Simulation summary

ordered Ga₀.₁₂₅Al₀.₈₇₅N in Cm, no. 8 was studied in r2SCAN (remark: signs depend on the cell's orientation), where its r11 equals -2.07 pm/V, its r21 equals 0.72 pm/V, its r31 equals 0.71 pm/V, its r53 equals 0.46 pm/V, its r62 equals 0.46 pm/V and its r23 equals -0.09 pm/V.

Within r2SCAN, Rb₃Nb(O₂)₄ in I4̄2m, no. 121 is found to have a u_rms of Rb along c at 298 K of 0.201 Å, a u_rms of Rb perpendicular to c at 298 K of 0.138 Å, a u_rms of Nb along c at 298 K of 0.106 Å, a u_rms of Nb perpendicular to c at 298 K of 0.099 Å, a u_rms of O along c at 298 K of 0.144 Å and a u_rms of O perpendicular to c at 298 K of 0.142 Å.

Within r2SCAN, SrZr(PO₄)₂ in P1̄, no. 2 (remark: without LO-TO splitting) is found to have a maximum zone-center phonon frequency (no LO-TO splitting) of 1207 cm^-1.

Within r²SCAN + SOC, holes in NdOCl in P4/nmm is found to have a Seebeck coefficient S at T = 600 K and doping concentration 1e+18 cm⁻³ of 839 uV/K, a Seebeck coefficient S at T = 600 K and doping concentration 1e+19 cm⁻³ of 641 uV/K, a Seebeck coefficient S at T = 600 K and doping concentration 1e+20 cm⁻³ of 443 uV/K and a Seebeck coefficient S at T = 600 K and doping concentration 1e+21 cm⁻³ of 247 uV/K.